Compound & Symmetry & Case & Functional & Remark & Result \\
\hline
monolayer HfSe2 on a polar monolayer of CuBiP2Se6 & - & √3×√3 on 1×1 cells, rotated by 30°, the polar layer strained to fit, the polar layer's dipole towards HfSe2, which lies on its side with the Cu & HSE06 on r2SCAN+rVV10 geometries & not checked against measurements & calculated VBM–CBM gap 1.2 eV \\
CH3CHI adsorbed on Rh(111) precovered with 1.9 acac per nm² & - & 1.57 nm² cell, acac: acetylacetonate & RPBE//rev-vdW-DF2 & the same calculation in rev-vdW-DF2 missed its lab check on clean surfaces & formation energy (gas-phase references: CH4, HI, H2) 2.29 eV \\
OH-terminated α-cristobalite SiO2(101) with 4.9 single Si-OH groups per nm² & - & band of the Si-O stretch of OH bonded to Si (mixed with the bend of OH bonded to Si; motion of the slab's own bonds; the 3rd highest in wavenumber of 3 such; one mode per cell) at the reacting site after the step O-HfBr3* + H → O-HfBr2* + HBr (earlier: HfBr4 binds at O-H and loses Br as HBr), 1.6 nm² supercell & rev-vdW-DF2 & not checked against measurements; the product may have lower forms; less sure, as it couples to atoms that were held & IR intensity per cell with the field normal to the surface 24 km/mol \\
reaction MoHCp(CO)3* → MoHCp(CO)2* + CO* on Mo(110) precovered with 9.1 CO per nm² & - & 1.75 nm² surface supercell & RPBE//rev-vdW-DF2 & the saddle has no imaginary mode on a rigid slab & activation energy (E_a) relative to the adsorbed reactant state 0.20 eV; difference in gas-referenced transition-state energy between the covered and clean surfaces (covered − clean) 2.49 eV \\
Ta2Si (ditantalum silicide) & I4/mcm, #140 & suspended (101)-oriented film, 0.78 nm in thickness,, [1-1-1] transport at 300 K, 12 atomic layers, two Ta-terminated surfaces with an as-cut outer Ta–Si interlayer distance of 0.34 Å & PBEsol + non-self-consistent spin-orbit coupling on rescaled r2SCAN geometries & not checked against measurements & width-normalized ballistic conductance 3.26 G₀/nm; G_ballistic/A 0.325 ×10¹⁵ S/m²; area-normalized ballistic conductance relative to bulk 1.10; ratio of electrical conductivity to that of the bulk for a common constant relaxation time 0.539 \\
InGaZnO4 (IGZO) & P2/m, #10 & pair made of silicon substituting for gallium and nitrogen substituting for oxygen, no cation disorder, O site with first shell of 2 Ga + 2 Zn at mean distance 2.03 Å, net spin moment 1 μB in charge state +3 and 0 μB in charge state +2 & DD-r2SCAN & the pair isn't bound at some charges & E(3+/2+) - E_VBM 1.27 eV; E_CBM - E(3+/2+) 2.81 eV \\
HCl* decomposition into Cl* + H* on aluminum/rhodium-terminated RhAl(110) with 8.9 oxygen atoms per nm² already adsorbed & - & 1.01 nm² surface supercell & optB88-vdW//rev-vdW-DF2 & the same calculation in rev-vdW-DF2 missed its lab check on clean surfaces' barriers; the surface itself rearranges; the saddle has no imaginary mode on a rigid slab; may include a further rebuilding of the surface & reverse reaction barrier with respect to separately adsorbed products 1.25 eV \\
Ge (germanium) & - & nickel substitutional, most stable configuration of each charge state & HSE06 & the spin is unsure & Ω_rel at q = 0 -6.8 Å³; lower bound over defect orientations of the formation energy change per unit tensile biaxial strain in the (001) plane, defect charge 0 22 meV/%; largest (most positive or least negative) strain derivative of the formation energy among defect orientations, (001) biaxial tension, q = 0 76 meV/%; dE_f/dε for uniaxial stress ∥ [110] (ε > 0 in tension, q = 0, min. over orientations) -4 meV/%; dE_f/dε for uniaxial stress ∥ [110] (ε > 0 in tension, q = 0, max. over orientations) 78 meV/% \\
SiBr adsorbed on Si-terminated Mo3Si(110) precovered with 11.8 O per nm² & - & 1.35 nm² cell & rev-vdW-DF2 & the surface itself rearranges; the layer has a lower arrangement that the search missed & net adsorbate charge (Bader partitioning of the electron density) -0.04 e; adsorption-induced work function change -0.09 eV; top harmonic vibrational frequency of the adsorbed species 485 cm⁻¹ \\
Si3N4 on the polar faces of GaN & - & Si atom (bonded to 3 N at 1.75 to 1.85 Å and 2 Si at 2.28 to 2.47 Å; 1.3 Å from the defect's centre; 4.7 Å into the amorphous Si3N4 from the interface at the N face (000-1) of GaN) at an N vacancy (charge -1; 5.3 Å into the amorphous Si3N4 from the interface at the N face (000-1) of GaN) in a stack & PBEsol ΔSCF on HSE06 geometries & atoms' shifts narrowly missed their lab check; one small model of the interface; the frozen core made Si's shifts 12% too large in test molecules & core-level shift (CLS) of Si 2p from its mean binding energy inside the pristine (defect-free) amorphous Si3N4 -1.78 eV; initial-state contribution to the Si 2p core-level shift relative to the mean line position inside defect-free amorphous Si3N4 -1.34 eV; final-state contribution to the Si 2p core-level shift relative to the mean line inside defect-free amorphous Si3N4 -0.44 eV \\
the transition state of the gas-phase ligand exchange Mo(CH2CHCH2)Cp(CO)2 + SiH3N(CH3)2 → Mo(N(CH3)2)Cp(CO)2 + SiH3CH2CHCH2 & - & singlet path & ωB97X-D3(BJ) & - & r_Mo–C (breaking bond) 2.58 angstrom; MBO(Mo–C) for the breaking bond 0.86; r_Si–N (breaking bond) 1.98 angstrom; MBO(Si–N) for the breaking bond 0.58; forming Mo–N bond length 2.28 angstrom; Mo–N Mayer bond order (forming bond) 0.48 \\
3C-silicon carbide & F-43m, #216 & pair made of boron substituting for silicon and aluminum substituting for silicon, 3C polytype, charge -1, spin 1/2, about Cs symmetry, nucleus: C with 1 B at 1.69 Å, 2 Si at 1.89 Å and 1 Al at 2.12 Å, with the most spin & PBEsol on HSE06 geometries & - & A_iso(¹³C) 23.6 MHz; axial component b of the carbon-13 hyperfine tensor (A∥ = a + 2b) 27.0 MHz; spin density integrated over the atom's Voronoi cell 0.284 electrons \\
gaseous ReO(OMe) & - & name: methoxooxorhenium & binary-encounter-Bethe (BEB) theory on G0W0 levels//ωB97X-D3(BJ) & not checked against measurements & peak electron-impact total ionization cross section (TICS) 12.0 Å²; electron ionization (EI) cross-section peak energy 78 eV \\
gas-phase ligand exchange Ru(EtCp)(dmpd) + AlCl3 → Ru(EtCp)Cl + Al(dmpd)Cl2 & - & dmpd: 2,4-dimethylpentadienyl & transition-state theory with Eckart tunneling on PBE0-D3(BJ)//ωB97X-D3(BJ) & not checked against measurements; in ωB97M-V at 300 °C it's limited by the products' separation, so only an upper bound; overstated, as the saddle lies below the reactants; the pair may be trapped as a complex & log10 rate constant (cm3 molecule-1 s-1, 100 °C, high-P limit) -29.6; log10 rate constant (cm3 molecule-1 s-1, 200 °C, high-P limit) -24.9; log10 rate constant (cm3 molecule-1 s-1, 300 °C, high-P limit) -21.9; log10 rate constant (cm3 molecule-1 s-1, 400 °C, high-P limit) -19.8 \\
(2×1)-reconstructed Si(001) slab with the remaining surface sites capped by Cl atoms & - & reaction I* + H* → HI(g) (recombinative desorption) at the two atoms of one dimer (Si-I and Si-H), 2.36 nm² surface cell & HSE06-D3(BJ)//r2SCAN+rVV10 & its k-points omit Γ, so the gap may be too wide & calculated thin-slab band gap including surface states before the reaction 2.29 eV; position of the slab's highest filled level on the vacuum scale prior to the reaction step -6.62 eV; position of the initial slab's lowest empty electronic state relative to E_vac -4.33 eV; calculated energy gap of the reacted thin slab including surface states once any gaseous product has left 1.55 eV; slab HOMO energy vs. vacuum after reaction (any gas-phase product removed) -6.30 eV; position of the reacted slab's lowest empty electronic state relative to E_vac after release of any product gas -4.75 eV \\
vapor-phase conversion of Ru(CH2CHCHCH2)(CO)2 into RuH(CH2CHCHCH2)(OH)(CO)2 via H2O oxidative addition & - & - & CCSD(T)//ωB97X-D3(BJ) & the same calculation in ωB97M-V missed its lab check on activation energies; part of the path wasn't followed, so the barrier may be higher; its basis overbinds saddles with such heavy atoms, so the barrier is probably too low & enthalpy of the singlet transition state relative to the separated reactants at 298 K 92.1 kJ/mol \\
wurtzite GaN & P63mc & interstitial B, charge +1, no free-carrier scattering, averaged over directions & PBEsol (partly with r2SCAN force constants) + T-matrix and Boltzmann transport & the same calculation in r2SCAN missed its lab check on dopants that give free carriers; the defect's scattering is probably a little low & κ_lat(300 K) at a defect concentration of 1×10¹⁷ cm⁻³ 224 W/(m·K); 300 K lattice thermal conductivity at a defect density of 1E18 cm-3 221 W/(m·K); κ_L at room temperature with 1 × 10¹⁹ defects/cm³ 194 W/(m·K); lattice thermal conductivity κ_L (300 K, 1e20 defects/cm³) 110 W/(m·K); lattice thermal conductivity κ_L (300 K, 1e21 defects/cm³) 41.6 W/(m·K) \\
bare hexagonal La2O3(0001) & - & ordered monolayer of the alcohol C10H5F17O (R-OH → RO* + H*, R = 1H,1H,2H,2H-perfluorodecyl, H* on a surface anion) & r2SCAN+rVV10 on rev-vdW-DF2 geometries & not checked against measurements; a small difference, which magnifies errors; at one density or more, includes a rearrangement of the surface & ΔE per added molecule (2.49 → 2.99 molecules/nm², ΔE < 0 favorable) -3.2 eV; ΔE per added molecule (2.99 → 3.74 molecules/nm², ΔE < 0 favorable) -2.4 eV \\
zinc-blende Si0.5Ge0.5 & - & zinc in an interstitial position, an ordered alloy, charge +1, spin 1/2, about Td symmetry, nucleus: Zn with 4 Si at 2.50 Å and 6 Ge at 2.83 Å, part of the defect and with the most spin & HSE06 & the isotropic part lacks core polarization & principal component of A(⁶⁷Zn) with the smallest absolute value 798 MHz; middle ⁶⁷Zn A-tensor principal value (ordered by magnitude) 798 MHz; zinc-67 hyperfine interaction along the principal axis of strongest coupling 798 MHz \\
Ga2O3 with an amorphous structure & - & O atom (neighbours Ga at 1.82 Å (which has 4 O), Ga at 1.86 Å (5 O), Ga at 2.16 Å (5 O)), quenched structure 6 without defects, reorganized into a lower-energy form, spectrum broadened by 1 eV, energy scale aligned using the measured ZnO peak & r2SCAN with half a core hole & such values missed their lab check; a learned potential made the glass & O K-edge absorption onset at a cross section of 0.25 Mb 532.10 eV; O K-edge XAS intensity-weighted average energy (IWAE, 528–548 eV) 539.22 eV; location of the 1st of 2 maxima in the O K-edge absorption cross-section 534.7 eV; photon energy of O K-edge absorption peak 2 of 2 539.5 eV \\
dissociation of adsorbed Ti(C6H6)2 into adsorbed Ti(C6H6) and C6H6 on the Si-terminated (111) surface of C54 TiSi2 carrying 3.9 N(CH3)2 per nm² & - & 1.82 nm² surface supercell & harmonic transition-state theory on r2SCAN+rVV10//rev-vdW-DF2 & the same calculation in rev-vdW-DF2 missed its lab check on clean surfaces' barriers; the barrier may be too high, as the path starts above the reactants' lowest state; the layer rearranges into a higher form than its reference, and a lower one may exist; the search may have missed a lower arrangement of the layer; DFT didn't follow the whole path; may be too fast, as any rise to the separated fragments isn't counted & base-10 logarithm of the forward reaction rate constant in s⁻¹ at 200 °C -10.9; base-10 logarithm of the forward reaction rate constant in s⁻¹ at 300 °C -7.0; base-10 logarithm of the forward reaction rate constant in s⁻¹ at 400 °C -4.4; log₁₀ of the reaction probability per gas-surface collision at 300 °C, without blocking by the layer -18.9 \\
amorphous In-Ga-Zn-O (In:Ga:Zn = 5:1:3) & - & O atom (bonded to 3 In and 1 Zn; 3.45 Å from the defect) at interstitial H (charge -1; as a hydroxyl; nearest metals Ga at 2.3 Å, Zn at 2.4 Å, In at 2.7 Å, Zn at 2.8 Å and In at 2.9 Å) & LAK on r2SCAN geometries & such values missed their lab check; a learned potential made the glass; it may ionize in a larger cell; metals trap two of the electrons, and in HSE06 such forms are almost never as stable as charge +1; includes a lasting rearrangement of the glass; the sign means little, as η is near 1 & ¹⁷O quadrupolar coupling constant C_Q -2.29 MHz \\
aqueous-phase H2O2/HCl oxidation of the Si–Si bond in a Si(SiH3)2F-SiH3 cluster representing silicon & - & microsolvated by 3 additional waters, 1 M etchant with its components preassociated, oxidation in a single step & LC-ωPBE-D3(BJ)/SMD//B3LYP-D4 & this method missed its lab check & Gibbs energy of activation at 25 °C taken as the largest increase from the reactants or any preceding minimum 121.6 kJ/mol; lg(k/s⁻¹) per bond from Eyring theory at 25 °C and c(preassociated etchant) = 1 mol/L -8.5 \\
gallium zinc oxide (amorphous, 1 Ga per 1 Zn) & - & Ga atom (bonded to 5 O; 2.45 Å from the defect) at an O vacancy holding two H (charge +2; as one H on metal and a hydroxyl; the missing O was bonded to 2 Ga and 1 Zn; nearest metals Ga at 1.7 Å, Ga at 1.9 Å, Zn at 2.3 Å, Zn at 2.7 Å and Ga at 3.4 Å) & r2SCAN & not checked against measurements; a learned potential made the glass; without the cell's charged background, about 0.2 eV higher per unit of positive charge; with the core hole its sign may differ & initial-state Ga 1s core-level shift (CLS) from the mean Ga binding energy in the defect-free film 0.13 eV; initial-state contribution to the Ga 1s binding energy shift, referenced to the same atom with no defect present 0.42 eV \\
near-interface O vacancy complexed with 2 H atoms at a-SiO2/β-Ga2O3(-201) & - & site 1.0 Å deep in the β-Ga2O3 layer from interface 1 & HSE06 & one site in one model; a metastable level; the passivant doesn't stay bonded at the defect; the defect moves or rebonds away from this site; a nearby site is lower; a lower state of another sort isn't counted; includes a wider rearrangement of the stack; its depth differs with its charge; this method missed its lab check & (+4/+3) trap energy level above the β-Ga2O3 valence band (E_T − E_V) 2.37 eV \\
ZnO (zinc oxide) & - & vanadium substituting for zinc, defect charge +1, spin moment 2 μ_B, concentration 1·10²⁰ cm⁻³, neglecting scattering by free electrons and holes & HSE06 (partly with r2SCAN force constants) + T-matrix and Boltzmann transport & the same calculation in r2SCAN missed its lab check on dopants that give free carriers; the defect's scattering is probably a little low; leaves out scattering by the defect's spin or reorientation; the longest shear waves are probably too slow & average inverse relaxation time for phonon-defect scattering at 0.5 THz (force-constant change ΔK only) 0.0090 ns⁻¹; average inverse relaxation time for phonon-defect scattering at 1 THz (force-constant change ΔK only) 0.096 ns⁻¹ \\
anatase TiO2(001) hydroxylated to 4.7 terminal OH groups/nm² & - & surface O atom (bonded to H and 2 Ti; 1.2 Å below the adsorbate-free surface's top heavy atom) beside intact adsorbed SiF4, coverage 0.78 × 10¹⁴ cm⁻² & PBEsol ΔSCF on r2SCAN+rVV10 geometries & its lab check passed, but had no case like this; the real surface's full reconstruction is left out & O 1s binding energy (referenced to the vacuum level of the adsorbate-free surface, calibrated to one measured line) 536.99 eV; ΔBE(O 1s) vs. the substrate peak 1.30 eV \\
In2O3 with an amorphous structure & - & In atom (bonded to 6 O at 2.10 to 2.38 Å), quenched structure 6, no defects & r2SCAN & such values missed their lab check, which had only other elements; a learned potential made the glass & ¹¹⁵In quadrupolar coupling constant C_Q -223 MHz; quadrupole asymmetry parameter η 0.88 \\
otherwise H-terminated AlN(0001) & - & reaction C2H5* + H* → C2H6(g) (recombinative desorption) at two neighbouring top atoms (Al-C2H5 and Al-H), 0.75 ML H coverage, 1.00 nm² surface cell & RPBE//r2SCAN+rVV10 & r2SCAN+rVV10 missed its lab check on barriers; the saddle covers only part of the step & forward reaction barrier, E_a,fwd 2.32 eV; overall energy barrier including desorption (largest rise from any state to a later one) 2.32 eV \\
MoN (molybdenum mononitride) & Pnma, #62 & helium in an interstitial position, p(He) = 1 bar, compound formation neglected & r2SCAN+rVV10 on rescaled r2SCAN geometries & not checked against measurements; the defect's cell may have distorted, which slightly raises its energy & base-10 logarithm of the solid solubility of helium at 100 °C in atoms per matrix atom -65.2; base-10 logarithm of the solid solubility of helium at 400 °C in atoms per matrix atom -39.3; base-10 logarithm of the solid solubility of helium at 800 °C in atoms per matrix atom -27.3 \\
ordered Hf0.5Zr0.5O2 & Pc, #7 & fluorine substituting for oxygen, O position, neighbour shell 1 Hf + 2 Zr averaging 2.11 Å, spin moment 1 μB at q = 0, 0 μB at q = -1 & HISS & such values missed their lab check & relaxation energy in charge state 0, from the equilibrium geometry of charge state -1 1.45 eV; electron–phonon coupling strength (Huang–Rhys factor) in charge state 0, from the geometry of charge state -1 50; effective phonon energy ħΩ in charge state 0, along the 0/-1 configuration coordinate 25 meV; effective phonon energy ħΩ in charge state -1, along the 0/-1 configuration coordinate 28 meV \\
amorphous In-Zn oxide (In:Zn = 1:2) & - & O atom (bonded to 2 In and 2 Zn; 3.96 Å from the defect) at an O vacancy with two H 4.1 and 4.2 Å away (charge 0; as two H on metals; the missing O was bonded to 4 In; the metals nearest to the vacant site are In at 2.3 Å, In at 2.6 Å, In at 2.6 Å, In at 2.8 Å and Zn at 3.0 Å) & r2SCAN & not checked against measurements; a learned potential made the glass; with the core hole its sign may differ & initial-state O 1s core-level shift (CLS) from the mean O binding energy in the defect-free film 0.21 eV; initial-state contribution to the O 1s binding energy shift, referenced to the same atom with no defect present 0.09 eV \\